formula, symmetry, system, functional, volume [Å³ per atom]
B2 lithium auride, -, (111) in-plane biaxial strain of +2%, MACE-MPA-0 (machine-learned potential), 15.9
rhombohedral CuInSSe, "R3m, #160", -1% [11-20] uniaxial strain, PBE, 23.4